{"formula": "BiSnSbTe4", "case": "Vac_Sn[0] (site 2 of 2) in a sheet, simulation box of 28 atoms", "xc": "r²SCAN+D3(BJ)-ATM", "electron work function [eV]": 5.19}